Simulation summary

PBEsol predicts that the KMnF₃ (100) surface (P2₁/m, no. 11) (film 8.8 angstroms in thickness) (remark: not the ground state) has an average nearest-neighbor distance of 2.145 Å, a geometric slab thickness excluding atomic radii of 7.875 Å and a shortest interatomic contact of 1.930 Å.
PBEsol predicts that the Fe₂PdNi₆ (001) surface (C2/m, no. 12) (film 14.3 angstroms in thickness) has an average nearest-neighbor distance of 2.421 Å, a geometric slab thickness excluding atomic radii of 13.28 Å and a shortest interatomic contact of 2.352 Å.
r²SCAN gives the (100) surface of LaPtGa3 (I4mm) (8.7 Å film) an average nearest-neighbor distance of 2.649 Å, a geometric slab thickness excluding atomic radii of 6.878 Å and a shortest interatomic contact of 2.482 Å.
r²SCAN predicts that the NbW (111) surface (Fd-3m, no. 227) (film 14.8 angstroms in thickness) has an average nearest-neighbor distance of 2.700 Å, a geometric slab thickness excluding atomic radii of 13.56 Å and a shortest interatomic contact of 2.607 Å.
HSE06 gives the (010) surface of PbSnSTe (P21/m) (10.8 Å film) an average nearest-neighbor distance of 2.738 Å, a geometric slab thickness excluding atomic radii of 8.923 Å and a shortest interatomic contact of 2.447 Å.
r²SCAN predicts that the La₂PdAs (001) surface (Cmcm, no. 63) (film 8.7 angstroms in thickness) has an average nearest-neighbor distance of 2.905 Å, a geometric slab thickness excluding atomic radii of 6.574 Å and a shortest interatomic contact of 2.823 Å.
r²SCAN predicts that the Rh₈Al (110) surface (I4/mmm, no. 139) (film 5.7 angstroms in thickness) has an average nearest-neighbor distance of 2.598 Å, a geometric slab thickness excluding atomic radii of 3.603 Å and a shortest interatomic contact of 2.593 Å.
r²SCAN gives the Ru₅Rh (001) surface (C2/m, no. 12) (film 8.5 angstroms in thickness) an average nearest-neighbor distance of 2.582 Å, a geometric slab thickness excluding atomic radii of 6.354 Å and a shortest interatomic contact of 2.553 Å.
PBEsol predicts that a (100) film of Ta6Nb (about 10 Å thick ({210} on the underlying cubic axes), with Zr for the outermost Ta) has an average nearest-neighbor distance of 2.781 Å, an out-of-plane distance between the outermost atoms of 9.335 Å and a shortest interatomic distance between a substituted site and the remainder of the film of 2.774 Å.
HSE06 predicts that the AgGaS₂ (010) surface (Pna2₁, no. 33) (film 11.9 angstroms in thickness) has an average nearest-neighbor distance of 2.315 Å, a geometric slab thickness excluding atomic radii of 11.01 Å and a shortest interatomic contact of 2.145 Å.
PBEsol predicts that a (0001)-cut slab of Fe₂Co₃ (approx. thickness: 8 Å, orientation: {111} (parent cubic basis), substitution: Mn for outermost Co) has an average nearest-neighbor distance of 2.345 Å, an out-of-plane distance between the outermost atoms of 7.402 Å and a shortest interatomic distance between a substituted site and the remainder of the film of 2.510 Å.
r²SCAN gives the Nb₂VWC₃ (11-20) surface (R3m, no. 160) (film 7.7 angstroms in thickness) an average nearest-neighbor distance of 2.052 Å, a geometric slab thickness excluding atomic radii of 6.460 Å and a shortest interatomic contact of 1.924 Å.